Calculated properties

formula & space group & system & theory & density of states within about 0.2 eV of the Fermi level [states/eV per atom] & mean Fermi velocity [10⁵ m/s] \\
\hline
ScTaC2 & R-3m, No. 166 & on the lattice of YTaC2 & DFT-LDA & 0.159 & 5.968 \\